PBEsol run on CaPb2Zr3O9 [Amm2], +1% uniaxial strain along [010] finished: maximum distance from Pb to its first-shell neighbors = 2.330 Å, average transverse strain = -0.329 %
PBE run on lead zirconate titanate 50/50 [Pmm2], (010)-plane biaxial strain: -1% finished: maximum distance from Pb to its first-shell neighbors = 2.921 Å, lattice strain Δd/d0 of the (010) planes = 0.698 %
PBEsol run on SrPbTi2O6 [Amm2] finished: maximum distance from Pb to its first-shell neighbors = 2.510 Å
r2SCAN run on PbSnSSe [Amm2], P = 2 GPa finished: maximum distance from Pb to its first-shell neighbors = 2.982 Å, relative change in volume ΔV/V0 = -5.360 %
PBEsol run on Pb₂HfTiO₆ [Pmm2], (100)-plane biaxial strain: +0.5% finished: maximum distance from Pb to its first-shell neighbors = 2.896 Å, lattice strain Δd/d0 of the (100) planes = -0.351 %
rev-vdW-DF2 run on Pb₄SSe₂Te [Pmm2], (001)-plane biaxial strain: -3% finished: maximum distance from Pb to its first-shell neighbors = 3.642 Å, lattice strain Δd/d0 of the (001) planes = 2.431 %
PBE run on PbSi2 [C2/m], -1.6% biaxial strain in the (001) plane finished: maximum distance from Pb to its first-shell neighbors = 2.956 Å, lattice strain Δd/d0 of the (001) planes = 1.267 %
r2SCAN run on Pb₃CdSn₂S₆ [Cmmm], (100)-plane biaxial strain: +1.5% finished: maximum distance from Pb to its first-shell neighbors = 3.327 Å, lattice strain Δd/d0 of the (100) planes = -0.420 %
rev-vdW-DF2 run on plumbous bromide [Pnma], under uniaxial strain of -1% in the [100] direction finished: maximum distance from Pb to its first-shell neighbors = 3.060 Å, average transverse strain = 0.248 %
rev-vdW-DF2 run on SnPbO₂ [Cmc2₁] finished: maximum distance from Pb to its first-shell neighbors = 2.509 Å